Formula  Symmetry  Theory  Result
In$_{4}$SbAs$_{3}$  I$\bar{4}$2m, tetragonal  r²SCAN  net spin moment 0.0 μB per atom
Li$_{5}$AuO$_{4}$  Fddd, orthorhombic  r²SCAN  calculated min. direct gap 2.62 eV
orthorhombic antiperovskite Ca$_{3}$PN  -  HSE  calculated min. direct gap 2.10 eV
Sc$_{4}$Ni$_{7}$Si$_{6}$  Im$\bar{3}$m, cubic  GGA-PBE  ΔE$_{f}$ -0.8 eV/atom
SrEu(CO$_{3}$)$_{2}$  R3m, rhombohedral  r²SCAN  calculated min. direct gap 0.96 eV
CsAgLaCl$_{5}$  Ima2, orthorhombic  r²SCAN+rVV10  net spin moment 0.0 μB per atom
Eu$_{7}$O$_{7}$Br$_{4}$  R3m, rhombohedral  GGA-PBE  average volume per atom 22 Å³/atom
CrVO2F4  P1  r²SCAN+rVV10  net spin moment 0.0 μB per atom